| Compound | Symmetry | Case | Method | Mean electron velocity over the first 50 nm of travel (E = 47 kV/cm) [10⁷ cm/s] | Electron mobility parallel to the electric field (Monte Carlo) [cm²/(V s)] |
|---|---|---|---|---|---|
| tetragonal AgCuCdSnS4 | I-4 | bands: hse06, direction: fastest, kelvin: 300, field: 47, length: 50 | ensemble Monte Carlo (on r2SCAN's valleys corrected by HSE06) | 2.19 | 1300 |